* H interstitial in the interfacial region of HfO₂ on In-terminated (001) InAs, 6.2 Å into the InAs from interface 1, the upper cation-terminated (001) face of InAs against HfO2, bonded to 1 As at charge +1, bonded to 1 In at charge -1: TASK (remark: one site in one model; one charge is only metastable; its depth differs with its charge; the same calculation in HSE06 missed its lab check) E(+1/-1) − E_V, with E_V of InAs 0.77 eV
* As vacancy with added H near the Al₂O₃/In-terminated InAs(001) interface, 2.0 Å beneath interface 1 in InAs, upper cation-terminated (001) InAs–Al₂O₃ interface: DFT-HSE06 (remark: one site in one model; one charge is only metastable; the passivant doesn't stay bonded at the defect; includes a wider rearrangement of the stack; its depth differs with its charge; this method missed its lab check) E(+2/-2) − E_V, with E_V of InAs 0.45 eV, E(-1/-2) − E_V, with E_V of InAs -0.42 eV